Computed values

We ran HSE06+D3(BJ) on SnHfTe4 [#36] and found that its computed largest energy gap near the Fermi level is 0.633 eV and its computed E_gap (HOMO-LUMO) is 0.633 eV.
When the neutral v(O) defect (site 3 of 4) in iron phosphate (FePO4) [#2] (cell size N_atoms = 36) is calculated with r2SCAN, the net spin magnetisation per cell is 0.000 μB and the maximum atom-resolved spin moment is 3.976 μB.
We ran MACE-MPA-0 (machine-learned potential) on the neutral v(Rh) defect (next to 3 Cu, 6 Rh and 5 Ti) in CuRh3Ti2 [#164] (relative to the pure elements, supercell of 36 atoms) and found that its ΔE_f is 1.81 eV.
We ran HSE06+D3(BJ) on a freestanding sheet of NbSe2IBr [#2] (2 monolayers) (remark: doubtful) and found that its reciprocal of the direction-averaged inverse hole effective mass is 1.477 m₀.